Computed values

zinc-blende SiGe (F-43m), Mn on Si's site, an ordered alloy, charge +1, spin 1, about Td symmetry
functional: PBEsol on HSE06 geometries
remark: may be spin-contaminated
net spin on all the Ge atoms: -0.96 electrons
net spin on all the Mn atoms: 3.49 electrons
net spin on all the Si atoms: -0.53 electrons

diamond-cubic germanium, substitutional W (WGe), experimental lattice constant, charge state 0, spin S = 1, near-Td point symmetry
functional: DD-PBE0 on HSE06 geometries
net spin on all the Ge atoms: 0.40 electrons
net spin on all the W atoms: 1.60 electrons

α-quartz GeO2 (P3121), Y on Ge's site, charge 0, spin 1/2, about C1 symmetry
functional: DD-PBE0 on HSE06 geometries
remark: a lower, rearranged state exists
net spin on all the Ge atoms: -0.01 electrons
net spin on all the O atoms: 1.02 electrons
net spin on all the Y atoms: -0.01 electrons

monoclinic ZrO2 (P21/c), Ge on Zr's site next to Nb on Zr's site, charge -2, spin 1/2, about C1 symmetry
functional: r²SCAN on HSE06 geometries
net spin on all the Ge atoms: 0.00 electrons
net spin on all the Nb atoms: 0.72 electrons
net spin on all the O atoms: 0.20 electrons
net spin on all the Zr atoms: 0.08 electrons

hexagonal lanthanum sesquioxide, O–Ge defect pair (O(i)–Ge(La)), q = +2, S = 1/2, approximately C1 symmetry
functional: r²SCAN on HSE06 geometries
net spin on all the Ge atoms: 0.00 electrons
net spin on all the La atoms: 0.01 electrons
net spin on all the O atoms: 1.00 electrons

beta-trisilicon tetranitride, Si–Ge defect pair (SiN–GeSi), +2 charge state, spin-1/2, at the N site with 3 Si neighbors at an average distance of 1.74 Å, near-Cs symmetry
functional: r²SCAN on HSE06 geometries
net spin on all the Ge atoms: 0.28 electrons
net spin on all the N atoms: 0.35 electrons
net spin on all the Si atoms: 0.37 electrons